Simulation summary

Compound, Space group, Case, Theory, Remark, Result, measured
LiLa2FeO6, "R-3, #148", "vanadium replacing Li, sublattice concentration 1/4", DFT-HSE06, not the ground state; doubtful, calculated widest band gap in the vicinity of the Fermi level 2.320 eV; calculated occupied-unoccupied gap 2.320 eV; total spin magnetic moment of the cell 10 Bohr magnetons; highest spin magnetic moment among all atomic sites 3.458 Bohr magnetons, -
VPd2NiGe2(001) surface, "P21/m, #11", d_slab = 14.4 Å, DFT-r2SCAN, -, WF 4.5 eV, -
aluminium (Al), "I4/mmm, #139", "(110)-oriented surface, d_slab = 4.0 Å", AM05, doubtful: it includes the strain energy of another functional's geometry, surface energy per unit area 1.3 J/m^2, "Al (Fm-3m): mean surface energy = 1.14 J/m² (at 23-32% of melting temperature, possibly oxidized surface, void annealing)"
Sc2Ta5VRu8, I4/mmm, -, DFT-PBEsol, -, E_form -0.4 eV/atom, -
Rh5Pd, P4/mmm, "(110) surface, 7.6 Å film", DFT (LDA), -, electronic DOS in a window of about ±0.2 eV centered on the Fermi energy 1.850 states/eV per atom, -
RuCo2Cu, I-4m2, "(100) surface, 3.5 Å film", MACE-MPA-0 (machine-learned potential), -, surface energy per unit area 2.0 J/m^2, -
triniobium octabromide (Nb3Br8), "P-3m1, #164", "atomically thin sheet, 1 monolayer", r2SCAN+D3(BJ), -, cleavage energy Ecl 0.3 J/m^2, -
magnesium carbonate (MgCO3), "P321, #150", "neutral v_Mg (site 1 of 2), simulation box of 45 atoms", DFT-r2SCAN, -, calculated widest band gap in the vicinity of the Fermi level 5.452 eV; calculated occupied-unoccupied gap 0.000 eV, -